First-principles data

Q: What does r2SCAN give for a V_O–N complex near the Al2O3/In0.5Ga0.5As(110) interface (0.3 Å into the amorphous Al2O3 from interface 1, the upper (110) face of In0.5Ga0.5As against Al2O3) (remark: one site in one model; one charge is only metastable; the glass itself may hold the carrier; includes a wider rearrangement of the stack; the same calculation in HSE06 missed its lab check)?
A: The thermodynamic charge transition level ε(0/-1) referenced to the In0.5Ga0.5As valence band maximum is 0.68 eV.